Ge(111), with one H on each top Ge atom, etch step (*Ge)SiHCl2 + H2O(g) → *GeH + SiHCl2(OH)(g) (H2O breaking the last Si-Ge back bond), 1.25 nm² cell / transition-state theory on HSE06-D3(BJ)//r2SCAN+rVV10 with a ωB97M-V cluster correction (remark: r2SCAN+rVV10 missed its lab check on barriers) / base-10 logarithm of the reaction rate in s⁻¹ per unoccupied site, starting from the gaseous reactant at 1 Torr and 25 °C: -19.3 / base-10 logarithm of the reaction rate in s⁻¹ per unoccupied site, starting from the gaseous reactant at 1 Torr and 250 °C: -10.1 / base-10 logarithm of the reaction rate in s⁻¹ per unoccupied site, starting from the gaseous reactant at 1 Torr and 600 °C: -5.2 / common logarithm of the rate coefficient in s⁻¹ for crossing the barrier from the adsorbed state at 25 °C: -12.9